Simulation summary

Q: What does r2SCAN meta-GGA give for tetragonal intermetallic RhCoAl2 (P4/mmm)?
A: The electronic DOS in a window of about ±0.2 eV centered on the Fermi energy is 0.261 states/eV per atom, the Fermi-surface average of vF is 4.954 10⁵ m/s, the spin polarization P close to the Fermi level is 49.20 % and the largest atomic spin magnetic moment is 0.607 μ_B.

Q: What does DFT (PBEsol) give for a (110) slab of cubic intermetallic Li3Cd (Fm-3m) (7.0 Å slab)?
A: The electronic DOS in a window of about ±0.2 eV centered on the Fermi energy is 0.582 states/eV per atom.

Task: estimate the DFT (PBEsol) result for tetragonal RuNiSi4 (ruthenium nickel silicide) (P4/mmm).
Answer: electronic DOS in a window of about ±0.2 eV centered on the Fermi energy 0.354 states/eV per atom, Hill shear modulus 48.74 GPa, VRH-averaged elastic modulus E 133.4 GPa, c11 223.1 GPa, c12 120.6 GPa and c13 155.2 GPa

Q: What does DFT-LDA give for monoclinic intermetallic RhCo (C2/m)?
A: The electronic DOS in a window of about ±0.2 eV centered on the Fermi energy is 1.440 states/eV per atom, the Fermi-surface average of vF is 2.660 10⁵ m/s, the spin polarization P close to the Fermi level is 7.99 % and the largest atomic spin magnetic moment is 1.567 μ_B.

Task: estimate the DFT (PBE) result for the (110) surface of V2WTi (Fm-3m) (8.7 Å film).
Answer: electronic DOS in a window of about ±0.2 eV centered on the Fermi energy 1.597 states/eV per atom

Q: What does DFT-LDA give for an ultrathin sheet of orthorhombic TiMoSe4 (titanium molybdenum selenide) (Pmma) (3-layer)?
A: The electronic DOS in a window of about ±0.2 eV centered on the Fermi energy is 0.585 states/eV per atom.

Q: What does DFT (PBEsol) give for a (100) slab of MnP-type nickel monogermanide (5.3 Å slab)?
A: The electronic DOS in a window of about ±0.2 eV centered on the Fermi energy is 0.523 states/eV per atom.

Q: What does DFT (PBEsol) give for a (010) slab of orthorhombic ZrTiSi4 (zirconium titanium silicide) (Amm2) (7.2 Å slab)?
A: The electronic DOS in a window of about ±0.2 eV centered on the Fermi energy is 0.654 states/eV per atom.

Task: estimate the r²SCAN+rVV10 result for a (110) slab of B2 ScAg (Pm-3m) (14.4 Å slab).
Answer: electronic DOS in a window of about ±0.2 eV centered on the Fermi energy 0.889 states/eV per atom

Task: estimate the DFT (PBEsol) result for a (110)-oriented film of intermetallic YPtCd (thickness of about 8 Å, with substitution of the outermost Cd by Hg).
Answer: electronic DOS in a window of about ±0.2 eV centered on the Fermi energy 0.634 states/eV per atom

Q: What does PBE+D2 give for a (10-10) slab of trigonal intermetallic Ni2In3 (P-3m1) (11.5 Å slab)?
A: The electronic DOS in a window of about ±0.2 eV centered on the Fermi energy is 0.519 states/eV per atom.

Task: estimate the DFT (PBEsol) result for monoclinic RuNiGeSi (P21) (remark: doubtful).
Answer: electronic DOS in a window of about ±0.2 eV centered on the Fermi energy 0.170 states/eV per atom

Q: What does r2SCAN meta-GGA give for a (100) slab of orthorhombic TaWN2 (tantalum tungsten nitride) (Imm2) (7.2 Å slab)?
A: The electronic DOS in a window of about ±0.2 eV centered on the Fermi energy is 0.453 states/eV per atom.

Task: estimate the DFT (PBE) result for a (11-20) slab of rhombohedral Si2CGe (R3m) (5.2 Å slab).
Answer: electronic DOS in a window of about ±0.2 eV centered on the Fermi energy 0.314 states/eV per atom

Q: What does DFT (PBE) give for a (110) slab of tetragonal Ru2GeSi (P4/mmm) (4.2 Å slab)?
A: The electronic DOS in a window of about ±0.2 eV centered on the Fermi energy is 0.847 states/eV per atom.

Task: estimate the BLYP result for a (100) slab of monoclinic intermetallic MnFe6 (C2/m) (4.4 Å slab).
Answer: electronic DOS in a window of about ±0.2 eV centered on the Fermi energy 1.287 states/eV per atom, spin polarization P close to the Fermi level -21.64 % and largest atomic spin magnetic moment 2.738 μ_B

Q: What does DFT-LDA give for trigonal B4N3P (P3m1)?
A: The electronic DOS in a window of about ±0.2 eV centered on the Fermi energy is 0.064 states/eV per atom.

Task: estimate the rev-vdW-DF2 result for the (010) surface of ZrTiNbN3 (Imm2) (6.6 Å film).
Answer: electronic DOS in a window of about ±0.2 eV centered on the Fermi energy 0.407 states/eV per atom

Q: What does DFT (PBE) give for a sheet of HfSeTe (P3m1) (2 layers)?
A: The electronic DOS in a window of about ±0.2 eV centered on the Fermi energy is 0.171 states/eV per atom.

Task: estimate the AM05 result for a (010)-oriented film of nickel monosilicide (thickness of about 10 Å, with substitution of the outermost Ni by Pt).
Answer: electronic DOS in a window of about ±0.2 eV centered on the Fermi energy 0.288 states/eV per atom

Q: What does DFT (PBE) give for orthorhombic PdNiSi2 (palladium nickel silicide) (Pmc21)?
A: The electronic DOS in a window of about ±0.2 eV centered on the Fermi energy is 0.260 states/eV per atom.

Q: What does DFT (PBEsol) give for a (100) slab of tetragonal Sr2RuNbO6 (strontium ruthenium niobium oxide) (I4/m) (5.6 Å slab) (remark: doubtful)?
A: The electronic DOS in a window of about ±0.2 eV centered on the Fermi energy is 0.167 states/eV per atom and the spin polarization P close to the Fermi level is -86.61 %.

Task: estimate the DFT (PBEsol) result for the (001) surface of HfGe2 (Cmcm) (5.6 Å film).
Answer: electronic DOS in a window of about ±0.2 eV centered on the Fermi energy 0.478 states/eV per atom

Q: What does PBE+D3(BJ) give for a sheet of TaNbS2Se2 (C2/m) (1 layer)?
A: The electronic DOS in a window of about ±0.2 eV centered on the Fermi energy is 0.518 states/eV per atom.